DFT results

| Compound | Space group | Theory | Result | expt. |
|---|---|---|---|---|
| cesium potassium strontium iodide (CsKSrI₄) | No. 107 | r²SCAN shifted to the HSE06 gap+SOC | RI (long-wavelength limit) 1.74; high-frequency dielectric constant ε∞ 3.03; n(589 nm) 1.79; long-wavelength birefringence 0.014; birefringence Δn at 589 nm 0.015; νd 22 | - |
| PaCl₄F | No. 87 | r²SCAN+rVV10 shifted to the HSE06 gap | RI (long-wavelength limit) 1.81; high-frequency dielectric constant ε∞ 3.27; n(589 nm) 1.86; long-wavelength birefringence 0.288; birefringence Δn at 589 nm 0.326; νd 23 | - |
| lithium lead uranium chloride (Li₂PbUCl₈) | No. 2 | r²SCAN+U shifted to the HSE06 gap | RI (long-wavelength limit) 1.75; high-frequency dielectric constant ε∞ 3.06; n(589 nm) 1.78; long-wavelength birefringence 0.078; birefringence Δn at 589 nm 0.087; νd 31 | - |
| mercury zinc sulfide (Hg₂ZnS₃) | No. 156 | r²SCAN shifted to the HSE06 gap | RI (long-wavelength limit) 2.71; high-frequency dielectric constant ε∞ 7.33; n(589 nm) 2.77; long-wavelength birefringence 0.053; birefringence Δn at 589 nm 0.207; direct absorption onset at α = 1 μm⁻¹ 0.99 eV | - |
| BaCaCuF7 | P21/c | r²SCAN shifted to the HSE06 gap | RI (long-wavelength limit) 1.60; high-frequency dielectric constant ε∞ 2.56; n(589 nm) 1.63; long-wavelength birefringence 0.034; birefringence Δn at 589 nm 0.040; νd 24 | - |
| sodium indium iodide (NaInI₄) | No. 14 | r²SCAN+rVV10 shifted to the HSE06 gap | RI (long-wavelength limit) 2.00; high-frequency dielectric constant ε∞ 4.01; n(589 nm) 2.09; long-wavelength birefringence 0.051; birefringence Δn at 589 nm 0.060; νd 14 | - |
| KRhH₂Cl₈ | No. 2 | r²SCAN+rVV10 shifted to the HSE06 gap | RI (long-wavelength limit) 3.17; high-frequency dielectric constant ε∞ 10.0; n(589 nm) 1.20; long-wavelength birefringence 0.986; birefringence Δn at 589 nm 1.054; direct absorption onset at α = 1 μm⁻¹ 0.76 eV | - |
| NaPb₂IO₆ | No. 14 | r²SCAN shifted to the HSE06 gap+SOC | RI (long-wavelength limit) 2.14; high-frequency dielectric constant ε∞ 4.59; n(589 nm) 2.21; long-wavelength birefringence 0.037; birefringence Δn at 589 nm 0.040; νd 22 | - |
| KC₂O₄N₅·2H₂O | No. 1 | r²SCAN+rVV10 shifted to the HSE06 gap | RI (long-wavelength limit) 1.73; high-frequency dielectric constant ε∞ 2.99; n(589 nm) 1.79; long-wavelength birefringence 0.466; birefringence Δn at 589 nm 0.561; νd 14 | - |
| C₂₄H₃₄N₂O₂Si₂ | No. 2 | r²SCAN+rVV10 shifted to the HSE06 gap | RI (long-wavelength limit) 1.67; high-frequency dielectric constant ε∞ 2.80; n(589 nm) 1.70; long-wavelength birefringence 0.189; birefringence Δn at 589 nm 0.210; νd 34 | - |
| K3SnGe2Br9 | P-3m1 | r²SCAN+rVV10 shifted to the HSE06 gap | RI (long-wavelength limit) 2.62; high-frequency dielectric constant ε∞ 6.87; n(589 nm) 2.88; long-wavelength birefringence 0.028; birefringence Δn at 589 nm 0.070; direct absorption onset at α = 1 μm⁻¹ 0.79 eV | - |
| AgAsS₂ | No. 15 | r²SCAN shifted to the HSE06 gap | RI (long-wavelength limit) 2.72; high-frequency dielectric constant ε∞ 7.40; n(589 nm) 3.02; long-wavelength birefringence 0.130; birefringence Δn at 589 nm 0.187; direct absorption onset at α = 1 μm⁻¹ 2.54 eV | AgAsS2 (smithite, C2/c): refractive index 3.27 (at 589 nm, single value for biaxial crystal); AgAsS2 (trechmannite, R-3): size of the birefringence 0.05 (at 589 nm) |
| Ba4Sb2SiSe11 | Cmc21 | r²SCAN+rVV10 shifted to the HSE06 gap | RI (long-wavelength limit) 2.77; high-frequency dielectric constant ε∞ 7.66; n(589 nm) 3.42; long-wavelength birefringence 0.144; birefringence Δn at 589 nm 0.599; direct absorption onset at α = 1 μm⁻¹ 1.91 eV | - |
| Rb₂MnSbF₆ | No. 139 | r²SCAN+U shifted to the HSE06 gap | RI (long-wavelength limit) 1.66; high-frequency dielectric constant ε∞ 2.74; n(589 nm) 1.75; long-wavelength birefringence 0.032; birefringence Δn at 589 nm 0.182; direct absorption onset at α = 1 μm⁻¹ 2.58 eV | - |
| potassium lead uranium chloride (K₂PbUCl₈) | No. 10 | r²SCAN+U shifted to the HSE06 gap | RI (long-wavelength limit) 1.68; high-frequency dielectric constant ε∞ 2.83; n(589 nm) 1.72; long-wavelength birefringence 0.085; birefringence Δn at 589 nm 0.094; νd 30 | - |
| BaEuCu₂S₂F₂ | No. 99 | r²SCAN shifted to the HSE06 gap | RI (long-wavelength limit) 2.24; high-frequency dielectric constant ε∞ 5.01; n(589 nm) 2.36; long-wavelength birefringence 0.120; birefringence Δn at 589 nm 0.170; direct absorption onset at α = 1 μm⁻¹ 2.45 eV | - |